Simulation summary

Compound & Space group & System & Theory & Remark & Result \\
\hline
YBiO$_{3}$(100) slab & Pnma, no. 62 & 2 O termination above O, from the bulk band edges & r2SCAN meta-GGA & - & VBM depth below vacuum 5.89 eV \\
SrLa$_{3}$Cr$_{4}$O$_{12}$(110) slab & Cm, no. 8 & 2 O termination above O and La$_{2}$Cr$_{2}$ and, on the other side, 2 O termination above O, SrLaCr$_{2}$, O, 2 O, 2 O and O & r2SCAN meta-GGA & - & mean surface excess energy per unit area 1.46 J/m2; directionally averaged mean tensile surface stress f 0.9 N/m \\
Ti$_{5}$CN$_{4}$(10$\bar{1}$10) slab & R$\bar{3}$m, no. 166 & Ti$_{5}$CN$_{4}$ termination above Ti$_{5}$CN$_{4}$ & r2SCAN meta-GGA & - & tensile surface stress τ averaged over in-plane directions 4.2 N/m \\
Ge$_{5}$Si$_{11}$ & Cm, no. 8 & As$_\text{Ge}$, 2a site at x = 0.87, y = 0, z = 0.06, growth conditions giving the lowest defect formation energy & r²SCAN with HSE06 band edges & - & E$_{form}$ at the VBM (q = +1) -0.07 eV; E$_{form}$ at the VBM (q = 0) 0.95 eV \\
Mg$_{2}$HgZnS$_{4}$(110) slab & I$\bar{4}$2m, no. 121 & HgZnS$_{2}$ termination above S, from the bulk band edges & HSE06 hybrid DFT & - & VBM depth below vacuum 7.09 eV \\
LaYSe3 & Pnma & (100) surface, ending in Se over Se and La & r²SCAN+rVV10 & - & outward relaxation of surface Se atoms relative to the slab center -0.09 Å \\
Rb$_{3}$Sb$_{2}$Br$_{9}$ & P2$_{1}$/c, no. 14 & V$_\text{Sb}$, Wyckoff 4e, x = 0.32, y = 0.51, z = 0.15, equilibrated with the competing phases the compound would decompose into & r²SCAN+rVV10 with HSE06 band edges & further charges may be stable & E$_{form}$ (E$_{F}$ at midgap) 1.49 eV \\
Ba3Ag & Cmcm & (021) surface, ending in Ba over Ag & r2SCAN meta-GGA & - & outward relaxation of surface Ba atoms relative to the slab center -0.14 Å \\
Fe$_{5}$Al$_{2}$Si(100) slab & I4/mmm, no. 139 & Fe$_{5}$Al$_{2}$Si termination above Fe$_{5}$Al$_{2}$Si & r2SCAN meta-GGA & - & surface energy γ 1.87 J/m2 \\
DyPSe₃S & P1̄ & Se-site F (FSe), crystallographic site 2i, (x, y, z) = (0.07, 0.04, 0.73) & HSE06 hybrid DFT & 4f levels left out & donor level (+1/0) above E$_{v}$ 0.83 eV; donor level (+1/0) below E$_{c}$ 1.29 eV; acceptor level (0/−1) above E$_{v}$ 1.21 eV; acceptor level (0/−1) below E$_{c}$ 0.91 eV \\
alpha-SrCN$_{2}$(100) slab & - & N termination above C & r2SCAN meta-GGA & - & occupied surface-state level above the bulk VBM 0.16 eV; tensile surface stress τ averaged over in-plane directions -0.2 N/m \\
MgAl$_{2}$SiN$_{4}$ & I$\bar{4}$2m, no. 121 & V$_\text{N}$ & r²SCAN with HSE06 band edges & - & unpaired electron count at charge +3 0.00; unpaired electron count at charge +2 1; unpaired electron count at charge +1 0.00; unpaired electron count at charge 0 1 \\